Within PET-MAD-S 1.6 (machine-learned potential), HfTi2N2 (space group Immm) is found to have a modulus of rigidity (Hill average) of 127.3 GPa, a VRH Young's modulus of 312.7 GPa, a ν_VRH of 0.229, a speed of sound (longitudinal, polycrystalline) of 6.642 km s⁻¹, a polycrystalline shear wave velocity of 3.940 km s⁻¹ and an elastic Debye temperature θ_D of 563.6 K.
ScBiV2O8 (space group I-4m2) was studied in PET-OMAD-S (machine-learned potential), where its modulus of rigidity (Hill average) equals 42.78 GPa, its VRH Young's modulus equals 115.8 GPa, its largest normal-mode wavenumber at the simulation cell's Brillouin-zone center equals 893.7 1/cm, its ΔH_mix relative to BiVO4 (I41/amd) and ScVO4 (I41/amd) equals 33.05 meV atom⁻¹, its ν_VRH equals 0.353 and its speed of sound (longitudinal, polycrystalline) equals 6.031 km s⁻¹.